r2SCAN gives Ca3Pt7Si4 (C2/m) a nearest neighbours (Pt–Si) of 2.40 Å, a nearest neighbours (Ca–Pt) of 2.90 Å and a nearest neighbours (Ca–Si) of 2.96 Å.